Simulation summary

Within r2SCAN+rVV10 with HSE06 band edges, P21/c Pb2O3(100) on Pnma YScO3(001) is found to have a VBO (film relative to the substrate) of 0.547 eV and a CBO (film relative to the substrate) of -3.77 eV.